{"compound": "triclinic ordered Mg0.8Zn0.2S0.2Te0.4Se0.4", "space_group": "P1", "method": "r2SCAN+rVV10", "energy relative to the composition-weighted average of Mg4ZnSSe4 and Mg4ZnSTe4 in their P1 forms [meV/atom]": 14.71}